Computed values

crystal & symmetry & case & method & result \\
\hline
TaNbAsBi & Pc & - & HISS & computed energy gap 0.00 eV \\
YZrAs & P4/nmm & - & SCAN & enthalpy of formation -1.12 eV/atom \\
Y2S2Te & P-3m1 & - & PET-OMat-S (machine-learned potential) & lowest optical phonon frequency at Γ (imaginary shown as negative) 78.31 cm-1; orientation-averaged phonon thermal conductivity at 300 K 2.300 W/m-K; phonon thermal conductivity κ_ph in the plane normal to c at 300 K 2.207 W/m-K; c-axis κ_lat at 300 K 2.484 W/m-K; average lattice thermal conductivity of the isotopically pure crystal at 300 K 2.319 W/m-K \\
CsNaSn2Cl6 & R3 & - & B3PW91 & computed minimum direct band gap 4.405 eV \\
Ru2CuAl & Fm-3m & - & OFR2 & atomic volume 12.9 Å^3/atom \\
Mg2SeTe & P4/mmm & - & r²SCAN0 & computed minimum direct band gap 2.736 eV \\
VNbMo6 & Amm2 & - & PET-OMAD-S (machine-learned potential) & lowest optical phonon frequency at Γ (imaginary shown as negative) 171.2 cm-1 \\
LaYSbN2 & I4mm & - & PBEsol & density of states within about 0.2 eV of the Fermi energy 0.701 states/eV per atom; isotropically averaged Drude plasma energy 3.475 eV; ω_p (basal plane) 3.878 eV; Drude plasma frequency for light polarized along c 2.480 eV; ρ × λ (directional average) 17.01 10⁻¹⁶ Ω m²; ρ_0λ within the basal plane 13.63 10⁻¹⁶ Ω m² \\
RaCd2Bi2 & P-3m1 & - & HSE06 & enthalpy of formation -0.50 eV/atom \\
PtCu & Pmma & - & PBEsol & atomic volume 13.2 Å^3/atom \\
Au2HgGeS2Se2 & C2 & - & PBEsol & directional harmonic mean hole mass ⟨1/m_h*⟩⁻¹ 0.681 m_0; Hill shear modulus 8.43 GPa; aggregate Young's modulus Y (VRH) 21.84 GPa; ν_H 0.295; polycrystalline P-wave velocity 1.946 km/s \\
AgCuAl2O4 & P-6m2 & (0001)-plane biaxial strain: -1.2% & PBEsol & atomic volume 10.2 Å^3/atom \\
GaAl3N3Sb & Amm2 & - & HSE06 & density of states within about 0.2 eV of the Fermi energy 0.107 states/eV per atom \\
MoNi2Al & P4/mmm & [110]–[001] shear strain: +3% & LDA (VWN)+SOC & density of states within about 0.2 eV of the Fermi energy 0.773 states/eV per atom; mean Fermi speed 3.816 10⁵ m/s \\
Cd5SSeTe3 & R3m & - & MACE-MPA-0 (machine-learned potential) & lowest optical phonon frequency at Γ (imaginary shown as negative) 20.63 cm-1 \\
ScZr2Mg & I-4m2 & - & M06-SX & density of states within about 0.2 eV of the Fermi energy 0.964 states/eV per atom; mean Fermi speed 3.439 10⁵ m/s \\